{"formula": "Sc7Y3", "sg": "C2/m, monoclinic", "case": "(010) surface, 9.4 Å thick film", "xc": "BEEF-vdW", "remark": "doubtful: it includes the strain energy of another functional's geometry", "surface energy per unit area [J/m^2]": 1.11}